Within SOGGA, silicon-site vanadium in zinc-blende SiGe (1 of 27 replaced) (remark: doubtful: the moment doesn't fit the electron count, so bands are partly filled on this k-mesh) is found to have a M$_{tot}$ per cell of 1.75 μ_B and a largest local spin magnetic moment μ$_{spin}$ of 1.560 μ_B.
Within DFT-r2SCAN, Ti5Zn4Al (space group P4/mmm) (remark: doubtful) is found to have a cell volume per atom of 15.5 Å^3/atom.
Cs$_{6}$Cd$_{6}$SCl$_{11}$Br$_{6}$ (space group C2/m, no. 12) was studied in GW (G0W0@r2SCAN), where its calculated maximum gap around the Fermi energy equals 2.480 eV and its calculated energy gap between occupied and unoccupied states equals 2.480 eV.
The (001) surface of RbInPo (space group Cmcm) (8.3 Å film) was studied in DFT-HSE06, where its VBM depth below vacuum equals 3.73 eV.
The (101) face of LaY$_{2}$Sc$_{2}$ intermetallic (space group P4/mbm, no. 127) (11.5 Å thick film) was studied in AM05 (remark: doubtful: it includes the strain energy of another functional's geometry), where its specific surface energy equals 1.22 J m⁻².
Iridium-site palladium (site 3 of 4) in vanadium iridium cobalt germanide (V$_{2}$IrCoGe$_{2}$) (space group Pm, no. 6) (1 of 8 replaced) was studied in DFT-PBEsol, where its substitution energy equals 0.76 eV.
A neutral cadmium-on-zinc antisite defect in cadmium mercury zinc telluride (CdHg$_{2}$ZnTe$_{4}$) (space group P-4m2, no. 115) (32-atom simulation cell) was studied in DFT-HSE06, where its average displacement of first-nearest-neighbor atoms away from the defect site equals 0.130 Å and its displacement d$_{max}$ of the most displaced host atom equals 0.133 Å.
A neutral germanium vacancy defect (site 1 of 3) in lanthanum iridium rhodium germanide (La$_{2}$Ir$_{3}$RhGe$_{4}$) (space group P-4m2, no. 115) (30-atom host supercell, chemical potentials taken from the elemental phases) was studied in DFT-HSE06 (remark: doubtful: it includes the strain energy of another functional's geometry), where its defect formation energy equals 2.48 eV.